Computed values

Formula & Space group & Case & Functional & Remark & Magnetization M [μ_B/atom] \\
\hline
CrMnCoSi & F-43m, #216 & - & TASK & - & 2.00 \\
KRhF6 & R-3m & - & DFT-r2SCAN & - & 0.25 \\
TaMnRuGa & F-43m, #216 & - & PBEsol+SOC & - & 0.23 \\
La2CoMnO6 & P21/c & (010) surface, 10.8 Å film & DFT-PBEsol & - & 0.45 \\
ScMn$_2$Al$_5$ & I4/mmm, #139 & (100) facet, thickness t = 5.9 Å & DFT-PBEsol & - & 0.70 \\
Mn$_2$Fe$_3$Al$_3$ & Immm, #71 & (010) facet, thickness t = 3.9 Å & DFT-r2SCAN & - & 1.23 \\
Cs2MnF2Cl4 & I4/mmm & (100) surface, 6.9 Å film & r2SCAN+rVV10 & - & 0.33 \\
Co3Cu & - & (11-20) film, about 7 Å thick ({110} on the underlying cubic axes) & BEEF-vdW & - & 1.24 \\
Na3CrO4 & I-42m & (100) surface, 12.5 Å film & GAM & - & 0.12 \\
Co$_3$NiCu$_3$ & R3m, #160 & (11-20) facet, thickness t = 3.7 Å & DFT-PBEsol & - & 0.89 \\
CrSnO$_4$ & I-4m2, #119 & (100) facet, thickness t = 3.8 Å & HISS & - & 0.33 \\
TaV$_3$Te$_8$ & R-3m, #166 & free-standing 2D crystal, 2-layer & DFT (LDA) & - & 0.33 \\
Ru$_2$Co$_3$ & - & (001) surface slab, ~13 Å thick ({110} of the parent cubic lattice), outermost Ru replaced by Cu & vdW-DF-C09 & - & 0.86 \\
wurtzite MnSe & - & (10-10) facet, thickness t = 7.2 Å & DFT-r2SCAN & not the ground state & 2.50 \\
La$_2$FeAlO$_6$ & I4/m, #87 & (100) facet, thickness t = 5.4 Å & DFT-r2SCAN & not the ground state & 0.50 \\
CoPt$_8$ & I4/mmm, #139 & (110) facet, thickness t = 17.5 Å & DFT-r2SCAN & - & 0.45 \\
GdPd2Si & Pnma & - & DFT-PBEsol & - & 1.78 \\
Hf5Mn4Fe & P4/mmm & - & DFT-PBEsol & - & 0.27 \\
NiAlS$_2$ & I-42d, #122 & (110) facet, thickness t = 7.3 Å & DFT-HSE06 & - & 0.25 \\
Cu3O2F2 & P21/c & - & MS-B86bl & - & 0.43 \\
Fe$_2$AlSi & P4/mmm, #123 & (110) facet, thickness t = 15.7 Å & DFT-r2SCAN & - & 0.27 \\
ZrFeSb & P6$_3$mc, #186 & - & DFT (LDA) & - & 0.31 \\
EuCdPb & P63mc & - & DFT-HSE06 & - & 2.34 \\
Co$_3$Pt$_2$Ni$_4$ & C2/m, #12 & (100) facet, thickness t = 11.4 Å & DFT-PBEsol & - & 1.01 \\